CsK<sub>5</sub>At<sub>6</sub> (C2/m, no. 12)
functional: r2SCAN+rVV10
n(Cs 5p) per atom summed over filled states: 6.0
barycentre of the filled part of the Cs 5p band referenced to the valence band edge E<sub>v</sub>: -7.23 eV
n(K 3p) per atom summed over filled states: 6.0
barycentre of the filled part of the K 3p band referenced to the valence band edge E<sub>v</sub>: -12.70 eV
n(At 6p) per atom summed over filled states: 5.7
barycentre of the filled part of the At 6p band referenced to the valence band edge E<sub>v</sub>: -0.60 eV

Ti<sub>3</sub>Rh<sub>2</sub>Cu (P4/mmm, no. 123)
functional: r2SCAN
product of resistivity and electron mean free path along the least favourable axis: 59.8 ×10⁻¹⁶ Ω m²

Y<sub>2</sub>ScGa<sub>6</sub> (P6/mmm, no. 191)
functional: r2SCAN
ε<sub>2</sub>^inter(3 eV): 15
ε<sub>2</sub>^inter(5 eV): 11

PdPt<sub>2</sub>Zn<sub>3</sub> (P4/mmm, no. 123)
functional: r2SCAN
Pd 4d partial density of states at the Fermi level per eV per Pd atom: 0.12
Pt 5d partial density of states at the Fermi level per eV per Pt atom: 0.13
Zn 3d partial density of states at the Fermi level per eV per Zn atom: 0.008